Calculated properties

Compound; Space group; Case; Theory; E_form [eV]
AuCuSnBi; P3m1; Sn_Cu^0 defect, 36-atom cell, chemical potentials of the pure elements; SevenNet-l3i5 (machine-learned potential); 0.51